First-principles data

## B11 TiAu in P4/nmm, no. 129, As substitutional on Au (AsAu), sublattice concentration 1/16
r²SCAN results
lattice constant a: 3.335 Å
lattice constant c: 6.068 Å
mean distance from the doped site to its 14 nearest neighbours: 3.036 Å
change in volume per atom: 0.246 %

## Ti2AgAl3 in R-3m, Sn substituting for Al, 1 in 12
r²SCAN results
lattice constant a: 5.256 Å
lattice constant c: 12.41 Å
mean distance from the doped site to its 6 nearest neighbours: 2.714 Å
change in volume per atom: 1.844 %

## tellurium in Pm-3m, no. 221, Sb at a substitutional site (SbTe), sublattice concentration 1/64
r²SCAN results
lattice constant a: 3.190 Å
mean distance from the doped site to its 6 nearest neighbours: 3.106 Å
change in volume per atom: -0.039 %

## SnSi7Ge8 in C2
r²SCAN results
lattice constant a: 7.940 Å
lattice constant b: 11.23 Å
lattice constant c: 7.937 Å

## WMoIrRh in Pmmm, no. 47
r²SCAN results
lattice constant a: 3.876 Å
lattice constant b: 3.887 Å
lattice constant c: 3.899 Å

## MgZrIrIn in F-43m, no. 216
r²SCAN results
lattice constant a: 6.597 Å
density: 9.777 g/cm³
mean distance to the nearest neighbour: 2.857 Å
shortest distance between two atoms: 2.857 Å

## Ag13In3 in Amm2, no. 38
r²SCAN results
lattice constant a: 8.373 Å
lattice constant b: 8.179 Å
lattice constant c: 8.483 Å

## Cu7BiO12 in Im-3, no. 204
r²SCAN results
lattice constant a: 7.267 Å

## YCu4Ga6 in P-6m2, no. 187, Si substitutional on Ga (SiGa) (12-fold site), with 5.56% silicon
r²SCAN results
lattice constant a: 7.005 Å
lattice constant c: 3.953 Å
mean distance from the doped site to its 12 nearest neighbours: 2.789 Å
change in volume per atom: -0.299 %

## alpha-elemental tin, Na at a substitutional site (NaSn), sublattice concentration 1/32
r²SCAN results
lattice constant a: 6.570 Å
mean distance from the doped site to its 4 nearest neighbours: 3.015 Å
change in volume per atom: 0.152 %

## Sc2Fe3Si in P63/mmc, no. 194
r²SCAN results
lattice constant a: 5.002 Å
lattice constant c: 8.060 Å
lab value: a = 4.962, c = 8.079 Å (Mg2Cu3Si type, X-ray diffraction)

## 1T-platinum(IV) sulfide, Pd substitutional on Pt (PdPt), with 11.1% palladium
r2SCAN+D3(BJ) results
lattice constant a: 3.550 Å
lattice constant c: 5.070 Å
mean distance from the doped site to its 6 nearest neighbours: 2.393 Å
change in volume per atom: -0.452 %

## TaTi2SnS8 in C2/m, no. 12
r2SCAN+D3(BJ) results
lattice constant a: 23.80 Å
lattice constant b: 3.464 Å
lattice constant c: 6.177 Å

## Pb4SnS4Se in Cm
r²SCAN results
lattice constant a: 14.03 Å
lattice constant b: 4.226 Å
lattice constant c: 10.43 Å

## Zr2Pd9Ge in P4/mmm, no. 123, Ti substitutional on Zr (TiZr), sublattice concentration 1/4
r²SCAN results
lattice constant a: 3.955 Å
lattice constant c: 11.81 Å
mean distance from the doped site to its 12 nearest neighbours: 2.775 Å
change in volume per atom: -1.291 %

## Ti2Nb2CN3 in C2/m, no. 12, O substitutional on N (ON) (next to 3 Nb and 3 Ti), with 16.7% oxygen
r²SCAN results
lattice constant a: 10.21 Å
lattice constant b: 3.081 Å
lattice constant c: 5.368 Å
mean distance from the doped site to its 6 nearest neighbours: 2.281 Å
change in volume per atom: 0.581 %

## Mn3Sb, film, in (111) orientation,, around 9 Å in thickness
PBEsol results
lattice constant a: 5.313 Å
mean distance to the nearest neighbour: 2.564 Å
height between the outermost atoms: 7.037 Å

## Nb14WFe in P4/mmm, no. 123
r²SCAN results
lattice constant a: 6.501 Å
lattice constant c: 6.546 Å

## titanium(IV) sulfide in I41/amd, no. 141, Sc substitutional on Ti (ScTi), sublattice concentration 1/8
PBEsol results
lattice constant a: 6.845 Å
lattice constant c: 9.703 Å
mean distance from the doped site to its 6 nearest neighbours: 2.527 Å
change in volume per atom: 2.275 %

## Rh3P2 in C222, no. 21
r²SCAN results
lattice constant a: 4.729 Å
lattice constant b: 4.731 Å
lattice constant c: 6.205 Å

## CdO in Fm-3m
PBEsol results
lattice constant a: 4.690 Å
density: 8.267 g/cm³
mean distance to the nearest neighbour: 2.345 Å
mean distance from Cd to its 6 nearest neighbours: 2.345 Å
lab value: a = 4.695 Å (cubic), density = 8150 kg/m³ (cubic, 298 K)

## Zr5RuFe4 in P4/mmm
PBEsol results
lattice constant a: 3.154 Å
lattice constant c: 15.71 Å
density: 8.291 g/cm³
mean distance to the nearest neighbour: 2.722 Å
shortest distance between two atoms: 2.715 Å

## Hf5C4O in C2/m, B substituting for C (site 1 of 2), 1 in 12
r²SCAN results
lattice constant a: 10.83 Å
lattice constant b: 3.274 Å
lattice constant c: 8.019 Å
mean distance from the doped site to its 6 nearest neighbours: 2.319 Å
change in volume per atom: 0.802 %

## BaPd3Ga2 in P6/mmm, no. 191, Al substitutional on Ga (AlGa), sublattice concentration 1/12
r²SCAN results
lattice constant a: 5.814 Å
lattice constant c: 3.946 Å
mean distance from the doped site to its 6 nearest neighbours: 2.580 Å
change in volume per atom: 0.029 %

## L10 VRh, Ge substitutional on Rh (Ge_Rh), sublattice concentration 1/16
r²SCAN results
lattice constant a: 2.695 Å
lattice constant c: 3.690 Å
mean distance from the doped site to its 12 nearest neighbours: 2.698 Å
change in volume per atom: 0.045 %

## Pd13B2 in P-1, no. 2, Ga substitutional on B (GaB), sublattice concentration 1/4
r²SCAN results
lattice constant a: 4.959 Å
lattice constant b: 6.432 Å
lattice constant c: 7.576 Å
mean distance from the doped site to its 6 nearest neighbours: 2.401 Å
change in volume per atom: 2.832 %

## In3Te4 in R-3m, no. 166, Zr substitutional on In (ZrIn) (site 2 of 2), sublattice concentration 1/12
r2SCAN+rVV10 results
lattice constant a: 4.274 Å
lattice constant c: 41.27 Å
mean distance from the doped site to its 6 nearest neighbours: 2.951 Å
change in volume per atom: 0.235 %

## dizirconium carbide in P-3m1, no. 164
r²SCAN results
lattice constant a: 3.331 Å
lattice constant c: 5.453 Å
density: 6.161 g/cm³
mean distance to the nearest neighbour: 2.303 Å
mean distance from Zr to its 3 nearest neighbours: 2.303 Å

## TiWCo3Al3 in P-4m2, no. 115, Hf substitutional on W (HfW), sublattice concentration 1/4
r²SCAN results
lattice constant a: 3.758 Å
lattice constant c: 7.772 Å
mean distance from the doped site to its 12 nearest neighbours: 2.717 Å
change in volume per atom: 1.023 %

## Cd3Hg3S5Se in P1, no. 1, Al substitutional on Hg (AlHg) (site 1 of 3), sublattice concentration 1/9
r²SCAN results
lattice constant a: 4.204 Å
lattice constant b: 8.407 Å
lattice constant c: 9.340 Å
mean distance from the doped site to its 4 nearest neighbours: 2.288 Å
change in volume per atom: -0.654 %

## BaH4O3 in Pmc21, no. 26
HSE06 results
lattice constant a: 3.891 Å
lattice constant b: 6.385 Å
lattice constant c: 7.007 Å

## L10 NiFe in P4/mmm, no. 123, In substitutional on Ni (InNi), sublattice concentration 1/16
r²SCAN results
lattice constant a: 2.520 Å
lattice constant c: 3.605 Å
mean distance from the doped site to its 12 nearest neighbours: 2.624 Å
change in volume per atom: 2.561 %